Computed values

compound	symmetry	system	theory	a [Å]	lattice constant b [Å]	lattice parameter c [Å]	ρ [g/cm³]	average nearest-neighbor distance ⟨dNN⟩ [Å]	smallest first-neighbour distance of scandium [Å]
orthorhombic ScGeSbTe₄	Cmme	+0.8% biaxial strain in the (001) plane	DFT-PBE	8.530	11.93	8.539	5.733	2.983	2.981